First-principles data

ωB97M-V/SMD//B3LYP-D4 run on the third transition state in the aqueous cleavage of the Si-O bond of Si(OH)3-OAl(OH)3⁻ (a cluster model of a silicate of Al) by OH⁻, 3 further explicit waters, etchant at 1 mol/L, associative path; at this point: Si-O breaks (remark: continuum solvation is poor at so high a charge) finished: Si(central)–O(leaving) Wiberg index = 0.24, IAO-derived charge of the silicon center = 1.88 e, intrinsic atomic orbital (IAO) charge of the departing oxygen = -0.94 e
PBEsol + defect scattering theory run on tungsten disilicide (WSi2) in No. 139, off-center N_W (remark: not checked against measurements; only the initial slope, as a whole at.% may add far less) finished: average residual resistivity per at.% over crystal directions, dilute limit = 97.7 μΩ cm per at.%
ωB97M-V//ωB97X-D3(BJ) run on the gas-phase dissociation GaMe2(iPr)⁻ → GaMe2 + iPr⁻ (remark: not checked against measurements; the ion is at best metastable) finished: energy of dissociation at 0 K = 3.03 eV
DFT (r2SCAN) run on amorphous InGaO_x (In/Ga = 1/1), 11 O atoms (those within 4 Å of the defect) at an O vacancy (charge 0; the missing O was bonded to 3 In; nearest metals In at 1.7 Å, In at 1.9 Å, In at 2.6 Å, Ga at 3.4 Å and Ga at 3.5 Å) (remark: not checked against measurements; a learned potential made the glass) finished: mean O 1s ΔBE (initial state, same atoms, defective minus defect-free) = 0.05 eV
PBE0-D3(BJ)/SMD//B3LYP-D4 with 12 explicit outer waters run on reaction [ZnF3(H2O)2]⁻(aq) ⇌ [ZnF3(OH)(H2O)]²⁻(aq) + H⁺(aq) (remark: the same calculation in ωB97M-V/SMD missed its lab check; the method's mean absolute error on like measurements is 2.2 log units) finished: acidity constant pK_a at 25 °C = 9.2
B2GP-PLYP-D3(BJ)//ωB97X-D3(BJ) run on the gas-phase dissociative ionization e⁻ + CF3OCF=CF2 → CF3O⁺ (much stretched) + C2F3 + 2 e⁻, parent molecule: perfluoro(methyl vinyl ether) (remark: this method's mean absolute error is over its lab check's limit; DFT may falsely share the charge between the ion's pieces) finished: reaction threshold energy from thermochemistry at 0 K = 17.50 eV
rev-vdW-DF2 run on Ru(acac)2(CO) adsorbed on Ru(0001), acac: acetylacetonate finished: shortest Ru_ads–Ru_surf distance = 2.41 Å, minimum adsorbate–surface C–Ru distance = 1.99 Å, minimum adsorbate–surface O–Ru distance = 2.08 Å, minimum adsorbate–surface H–Ru distance = 1.88 Å, d_max(C-C) within the adsorbate = 1.51 Å, length of the longest Ru-O bond within the adsorbed species = 2.14 Å
ωB97M-V//ωB97X-D3(BJ) run on gaseous Ir(hfac)(CO), name: carbonyl(hexafluoroacetylacetonato)iridium finished: E(cation, optimized) − E(cation, neutral geometry) = -0.17 eV, anion relaxation energy (E_relaxed − E_neutral geometry) = -0.42 eV